With CCSD(T) with measured sublimation enthalpies, we obtain for the reaction Ru(EtCp)2(g) + 5 H2(g) → Ru(s) + 7 C2H4(g) a reaction enthalpy at 298 K of 2.69 eV.

Calculations on the reaction Ti(N(CH3)2)3Cp(g) + 4 AlH3(N(CH3)3)(g) → Al3Ti(s) + AlCp(g) + 4 N(CH3)3(g) + 3 HN(CH3)2(g) + 9/2 H2(g) with ωB97M-V with measured sublimation enthalpies and rev-vdW-DF2's formation energy of the solid (remark: this method missed its lab check) yield a reaction enthalpy at 298 K of 1.23 eV.

With ωB97M(2) with measured sublimation enthalpies and rev-vdW-DF2's formation energy of the solid, we obtain for the reaction Ni(tmeda)Cl2(g) + 3 SiH3N(CH3)2(g) → NiSi2(s) + tmeda(g) + 3 HN(CH3)2(g) + SiCl2(g) + 3 H2(g) (tmeda: tetramethylethylenediamine) (remark: the same calculation in ωB97M-V missed its lab check) a reaction enthalpy at 298 K of 1.02 eV.

With ωB97M-V with measured sublimation enthalpies and rev-vdW-DF2's formation energy of the solid, we obtain for the reaction 2 NiCp2(g) + 3/2 SiH3Cl(g) → Ni2Si(s) + 4 CpH(g) + 1/2 SiHCl3(g) (remark: this method missed its lab check) a reaction enthalpy at 298 K of -3.42 eV.

With CCSD(T) with measured sublimation enthalpies and rev-vdW-DF2's formation energy of the solid, we obtain for the reaction 3 RhCp(CO)2(g) + 8 SiH2I2(g) → Rh3Si4(s) + 3 CpH(g) + 4 SiI4(g) + 6 CO(g) + 13/2 H2(g) a reaction enthalpy at 298 K of -3.69 eV.

With CCSD(T) with measured sublimation enthalpies and rev-vdW-DF2's formation energy of the solid, we obtain for the reaction 2 TaBr5(g) + 13/3 [Al(CH3)2Cl]2(g) → Ta2Al(s) + 13/3 Al(CH3)Cl2(g) + 10/3 AlBr3(g) + 13 CH3(g) a reaction enthalpy at 298 K of 24.25 eV.

Calculations on the reaction Mo(PhEt)2(g) + 1/4 (CH3)3CNH2(g) → Mo(s) + 11/2 CH3CCH(g) + 1/4 CH3CN(g) (PhEt: ethylbenzene) with ωB97M-V with measured sublimation enthalpies (remark: this method missed its lab check) yield a reaction enthalpy at 298 K of 8.78 eV.

With CCSD(T) with measured sublimation enthalpies, we obtain for the reaction Ir(CH2CHCHCH2)Cp(g) + 5/8 CH3OH(g) → Ir(s) + 9/4 CH2CHCHCH2(g) + 5/8 CO(g) a reaction enthalpy at 298 K of 0.58 eV.